DFT results

| crystal | symmetry | functional | remark | total magnetic moment per atom [μ_B/atom] |
|---|---|---|---|---|
| Mo$_6$LiNa$_3$Se$_8$ | R$\bar{3}$ | r2SCAN meta-GGA | - | 0.00 |
| BiLa$_3$S$_6$ | P2$_1$/m | r2SCAN meta-GGA | - | 0.00 |
| MoTi$_4$B$_2$HTe | I4/mcm | DFT (PBEsol) | - | 0.00 |
| NdSc4BiSb4 | I4/m | r2SCAN meta-GGA | 4f moments left out | 0.00 |
| TiTl$_4$S$_4$ | P2$_1$/c | r2SCAN+rVV10 | - | 0.00 |
| AlPtLa | Pnma | r2SCAN meta-GGA | - | 0.00 |
| Nb$_5$K$_2$O$_8$ | P4mm | r2SCAN meta-GGA | the magnetic order is undecided | 0.05 |
| Pt$_2$NiMo$_3$ | Pmmn | r2SCAN meta-GGA | - | 0.00 |
| MgTiSnO$_{10}$As$_2$ | P$\bar{1}$ | r2SCAN+rVV10 | - | 0.00 |
| SnTlV$_2$Ti$_7$C$_8$ | P3m1 | r2SCAN meta-GGA | - | 0.00 |
| RhTcV$_6$ | I4/mmm | r2SCAN meta-GGA | - | 0.00 |
| Ti$_2$ZrBa$_3$N$_6$ | Pmmn | r2SCAN meta-GGA | - | 0.00 |